DFT results

With HSE06, we obtain for Li on Ga's site in wurtzite GaN (space group P63mc) (charge +1, spin 3/2, about Cs symmetry, nucleus: Ga with 4 N at 1.93 to 1.95 Å, 1.95 Å from the atom with the most spin) (remark: a lower, rearranged state exists; the ground state is unsure; the isotropic part lacks core polarization) a gallium-69 hyperfine parameter along the principal axis of weakest coupling of -31.0 MHz, a ⁶⁹Ga A-tensor eigenvalue of intermediate magnitude of -32.0 MHz and a ⁶⁹Ga A-tensor eigenvalue of largest magnitude of -32.2 MHz.